Formula  Symmetry  Case  Method  Valence band maximum below the vacuum level [eV]
CaO₅PbSi  C2/c, no. 15  (100) facet  r2SCAN  6.81